DFT results

a-In-Ga-O (cation ratio In:Ga = 1:2), O atom (bonded to 1 In and 2 Ga; 2.69 Å from the defect) (the lower in coupling of 2 such) at an O vacancy holding one H (charge +1; as H on metal; the missing O was bonded to 3 Ga; nearest metals Ga at 1.9 Å, Ga at 2.3 Å, Ga at 2.7 Å, Ga at 2.9 Å and Ga at 2.9 Å) by r²SCAN (remark: such values missed their lab check; a learned potential made the glass) => ¹⁷O C_Q 3.29 MHz, asymmetry parameter η of the electric field gradient tensor 0.71
gas-phase ion-pair formation e⁻ + SnMe3(NiPr2) → SnMe2(NiPr2)⁺ + CH3⁻ + e⁻ by B2GP-PLYP-D3(BJ)//ωB97X-D3(BJ) (remark: not checked against measurements) => thermodynamic threshold (T = 0 K) 8.53 eV